Calculated properties

When Li4Gd3Pb4 (Immm) is calculated with r²SCAN, the field gradient Vzz (Li) is 0.04 ×10²¹ V/m², the field gradient's asymmetry (Li) is 0.13, the quadrupole coupling size (Li) is 0.043 MHz and the highest NQR line (Li) is 0.021 MHz. We ran r²SCAN+rVV10 on Ce3Au3Sb4 (I-43d) and found that its field gradient Vzz (Sb) is -24.0 ×10²¹ V/m², its field gradient's asymmetry (Sb) is 0.01, its quadrupole coupling size (Sb) is 315 MHz and its highest NQR line (Sb) is 94.6 MHz.